First-principles data

Crystal  Symmetry  Functional  Result
In₂Ta₂NbSe₆  R32, rhombohedral  r2SCAN meta-GGA  band centre from the Fermi level (filled shells, Nb 4d) -2.55 eV; electrons per atom (filled shells, Se 4p) 4.4; band centre from the Fermi level (filled shells, Se 4p) -3.61 eV
NaRhUSe₃  Cmcm, orthorhombic  r2SCAN meta-GGA  band centre from the Fermi level (filled shells, Se 4p) -3.22 eV
Sc8CP3Te3  R-3m  r2SCAN meta-GGA  band centre from the Fermi level (filled shells, Te 5s) -12.24 eV; electrons per atom (filled shells, Te 5p) 4.7; band centre from the Fermi level (filled shells, Te 5p) -3.83 eV
La₈P₃S₅  R3̄m, rhombohedral  r2SCAN+rVV10  band centre from the Fermi level (filled shells, S 3p) -4.47 eV
In₅Bi₆  Immm, orthorhombic  r2SCAN+rVV10  band centre from the Fermi level (filled shells, Bi 6p) -2.68 eV
AgIn₄SnSe₈  R3m, rhombohedral  r2SCAN+rVV10  band centre from the Fermi level (filled shells, Sn 5s) -7.18 eV; electrons per atom (filled shells, Sn 5p) 1.9; electrons per atom (filled shells, Se 4p) 4.5; band centre from the Fermi level (filled shells, Se 4p) -3.49 eV
Sn₂AsP  Amm2, orthorhombic  r2SCAN meta-GGA  band centre from the Fermi level (filled shells, As 4p) -3.52 eV; electrons per atom (filled shells, P 3p) 3.7; band centre from the Fermi level (filled shells, P 3p) -3.40 eV
AuSn4Te5  I4/mmm  r2SCAN+rVV10  band centre from the Fermi level (filled shells, Te 5s) -11.59 eV; electrons per atom (filled shells, Te 5p) 4.3; band centre from the Fermi level (filled shells, Te 5p) -3.18 eV